DFT results

| crystal | space group | case | method | effective mass of electrons [m_0] |
|---|---|---|---|---|
| ZrNI | R-3m, no. 166 | -0.5% biaxial strain in the (0001) plane | r2SCAN+rVV10 | 0.84 |
| Sc2GaAlO6 | R3 | - | PBE | 0.67 |